Calculated properties

According to r2SCAN+rVV10, the ligand transfer F* + TiCl4 → Cl* + TiFCl3, which hands Cl to the added Hf atom (originally bonded to 6 F) on HfF$_{4}$(100) with one added HfF$_{4}$ unit (cell area 1.52 nm²) has a r(Cl-Hf) at the TS, bond formed of 2.36 Å, a r(Ti-F) at the TS, bond formed of 1.96 Å, a r(Ti-Cl) at the TS, bond broken of 3.45 Å, a r(F-Hf) at the TS, bond broken of 2.11 Å and a lower bound on the barrier's imaginary frequency along the reaction coordinate at the transition state of 22 1/cm.